Computed values

According to LAK on r²SCAN geometries, a Ga atom (bonded to 4 O at 1.83 to 1.88 Å) in a-InGaZnO4 model prepared by cooling at 3 K/ps (defect-free, melt-quenched sample 2) (remark: such values missed their lab check; a learned potential made the glass) has a quadrupole coupling C_Q of ⁷¹Ga of 22.8 MHz.